Ag₃Li (Pm3̄m) / PET-MAD-S 1.6 (machine-learned potential) / volume 16.6 Å³/atom